DFT results

| Crystal | Space group | Case | Theory | Remark | Result |
|---|---|---|---|---|---|
| alpha-SnO | P4/nmm | Cd substituting for Sn, 1 in 16 | DFT-LDA | doubtful: it includes the strain energy of another functional's geometry | substitutional energy 0.95 eV |
| ordered W₀.₅Mo₀.₅Ru₃ | P-3m1, no. 164 | neutral Mo(W), 48-atom cell, from the pure elements | r2SCAN+SOC | - | formation energy -0.01 eV |